Computed values

* BaLaAlO4 (P212121, no. 19): DFT-r2SCAN specific heat cv at 298 K 0.377 J/(g K)